At the r2SCAN+rVV10 level, a free-standing (001) film of 6 cation layers cut from antipolar orthorhombic (Pbca) HfO2 (indexed on a 10.0 × 5.2 × 5.0 Å cell, at +3% biaxial strain, bare) (remark: not checked against measurements; it may have no barrier to the lower form; only metastable) shows a surface stress along the 5.37 Å cell edge (tensile positive) of -4.50 N/m, a τ_⊥ (surface stress normal to the 5.37 Å cell edge, tension positive) of -5.84 N/m and an abs. shear surface stress (along the 5.37 Å cell axis) of 0.54 N/m.